When interstitial Sb (Sb_i) diffusion in Si2Ta [P6_222] is calculated with DFT-r2SCAN, the magnetic moment of Sb (in the lowest state) is 0 μB, the relaxation volume (in the lowest state) is 26.9 Å³, the shortest Sb-Si distance (in the lowest state) is 2.69 Å and the shortest Sb-Ta distance (in the lowest state) is 2.69 Å.